Simulation summary

hybrid DFT (HSE06) gives Mg$_4$KPAs$_2$ (P4/mmm, no. 123) (at 1 GPa) an average volume per atom of 24 Å³ per atom.
vdW-DF3-opt2 gives NbSrNO$_2$ (P4mm, no. 99) an average volume per atom of 14 Å³ per atom.
PET-OMat-S (machine-learned potential) predicts that RbRhS2 (R-3m) has a c$_{44}$ of 30.93 GPa, a VRH Poisson's ratio of 0.271, a polycrystalline longitudinal sound velocity of 4.656 km s⁻¹, a polycrystalline transverse sound velocity of 2.609 km s⁻¹ and a θ$_D$ from the mean sound velocity of 311.1 K.
MACE-MPA-0 (machine-learned potential) gives Cu$_3$MnTi$_4$ (P4/mmm, no. 123) a Hill shear modulus of 39.82 GPa, a Hill-averaged Young's modulus of 107.9 GPa, a c$_{11}$ of 157.3 GPa, a c$_{12}$ of 94.66 GPa, a c$_{13}$ of 114.2 GPa and a c$_{33}$ of 154.2 GPa.